First-principles data

According to PBEsol (partly with r2SCAN force constants) + T-matrix and Boltzmann transport, Er replacing In in ZnInGaO4 (IGZO) [R3m] (chemically ordered cell with 1 × 10²⁰ neutral defects per cm³, at 300 K within the relaxation time approximation) (remark: the same calculation in r2SCAN missed its lab check; the real, disordered material conducts heat much less well) has a cutoff phonon mean free path for 50% accumulation of κ_lat of 180 nm.